Computed values

Within RPBE on rescaled r2SCAN geometries, the V_Ta–B complex in TaC (Fm-3m) (B neighboring 3 C, incl. Ta vacancy formation, μ_B from B2H6 with H2 as product, μ_Ta from pure Ta) (remark: not checked against measurements) is found to have an E_sol (no ZPE) of 4.13 eV and a solution energy including r2SCAN zero-point energy of 3.82 eV.